DFT results

When a hydroxyl's H at interstitial H (charge +1) in amorphous indium-gallium oxide (2:1 In:Ga) is calculated with HSE06 on r2SCAN geometries (remark: such values missed their lab check, which had only other elements; a learned potential made the glass; some sites include a lasting rearrangement of the glass), the avg. absolute ²H QCC (C_Q, 33 sites) is 0.226 MHz, the smallest ²H NMR quadrupolar coupling magnitude C_Q in a set of 33 sites is 0.142 MHz, the ²H quadrupole coupling e²qQ/h (C_Q), largest magnitude among 33 sites is 0.291 MHz, the SD (1σ) of abs(C_Q) for ²H over 33 sites is 0.045 MHz, the mean abs(C_Q) of ²H over 7 sites where the attached O is coordinated by 2 In is 0.267 MHz and the site-averaged ²H NMR quadrupolar coupling magnitude C_Q (4 sites whose oxygen is bonded to 2 indium and 1 gallium neighbours) is 0.255 MHz.